rev-vdW-DF2//r2SCAN+rVV10 run on α-cristobalite SiO₂(101) with single silanols (one OH per surface Si) at 4.9 per nm², reaction O-Hf(NEtMe)3* + N2H4 → O-Hf(NEtMe)2(NHNH2)* + HNEtMe (co-reactant's ligand exchange; following O-H* + Hf(NEtMe)4 → O-Hf(NEtMe)3* + HNEtMe; the grafted Hf is bonded to one O and one OH of the surface), surface cell area 1.63 nm² (remark: r2SCAN+rVV10 missed its lab check on barriers; a barrierless path may exist; a higher saddle may lie on the way; a lower path may exist; other bonds change too) finished: reverse barrier height with respect to the products in their adsorbed state = 1.35 eV
RPBE//r2SCAN+rVV10 run on Si(100)-(2×1) surface with every surface dimer terminated by one Cl per atom, etch step (*Ge)SiCl3 + *Ge-Cl → *Ge-*Ge + SiCl4(g) (SiCl4 leaving, with a neighbour's Cl; once the site has reacted with 2 Cl2; Ge in place of three of the site's Si neighbours), surface unit cell of 1.18 nm² (remark: r2SCAN+rVV10 missed its lab check on barriers; includes the strain of a crowded layer; other bonds change too) finished: energy barrier of the back reaction from the adsorbed products = 2.84 eV